Computed values

Q: What does HISS give for a regular O atom (as a self-trapping site) near the interface of amorphous HfO2 on amorphous In3GaZn2O8 (1.3 Å into the amorphous In3GaZn2O8 from interface 1, at a site bonded to 1 Hf + 2 In) (remark: one site in one model; shallow levels aren't counted)?
A: The thermodynamically stable charge state with E_F at the valence band maximum of amorphous In₃GaZn₂O₈ is 2 e and the charge state of lowest formation energy at the conduction band minimum of amorphous In₃GaZn₂O₈ is 0.00 e.